With r2SCAN, we obtain for the (213̄2) surface of hexagonal BaPd₃Au₂ in P6/mmm a specific surface energy of 1.18 J/m².

Calculations on the (101̄4) surface of rhombohedral ZnIn₂SnO₆ in R3 with r2SCAN yield a specific surface energy of 1.27 J/m².